DFT results

According to DFT-r2SCAN, orthorhombic Ir2Rh3Sr2B4 [Fmmm] (remark: metallic, and in good metals electrons carry most of the heat) has a Pugh's ratio B/G of 1.84, a longitudinal elastic wave velocity (vl) of 5.57 km/s, a shear-wave speed cs of 3.13 km/s, a mean acoustic wave velocity of 3.48 km/s, a Debye temp. of 426 K and a glass limit of κ_lat of 1.1 W/m-K.